crystal	space group	system	method	defect formation energy [eV]
LaHfGe3	P63/mmc	neutral La vacancy, 30-atom cell, from the pure elements	PBEsol	5.1
In3GaS3Se3	R3, No. 146	neutral vacancy on the Ga sublattice (V(Ga)), 40-atom cell, from the pure elements	PBEsol	3.6
Ba2Sr6Au	Fm-3m	neutral Sr vacancy, 36-atom cell, from the pure elements	r²SCAN	1.4
In2Al2AsSb3	P1	neutral Al-on-As antisite, 32-atom cell, from the pure elements	PBEsol	2.3